{"formula": "Ir3S8", "sg": "R-3", "xc": "r2SCAN", "averaged Ir self-IFC [N/m]": 323, "averaged S self-IFC [N/m]": 207}